Simulation summary

We ran r²SCAN on a neutral rhodium-on-cerium antisite in Ce4Rh12Si in No. 229 (supercell size: 34 atoms, reference: pure elements) and found that its defect formation enthalpy ΔH_f is 4.0 eV. When Co4Pd2PtMn2 in No. 12 is calculated with HISS, the computed band gap is 0.0 eV. When La5Cu4Zn in No. 123 is calculated with PET-OMat-S (machine-learned potential), the E_f is -0.2 eV/atom. We ran r²SCAN on Sc2V2GeSi in No. 99 and found that its density of states within about 0.4 eV of the Fermi energy is 0.619 states/eV per atom, its spin polarization near the Fermi level is 12.59 % and its maximum atom-resolved spin moment is 0.266 μ_B.